clean (100)-oriented TiN surface, surface Ti atom (bonded to 5 N, and to Cl of the adsorbate; 0.1 Å below the adsorbate-free surface's top heavy atom; one of 3 alike) beside the adsorbed product of the step AlCl3 → AlCl2* + Cl*, coverage 0.86 per nm²
functional: PBEsol ΔSCF on r²SCAN+rVV10 geometries
remark: its lab check passed, but had no case like this; the product may have lower forms
Ti 2p3/2 core-level shift with respect to the substrate line: 0.13 eV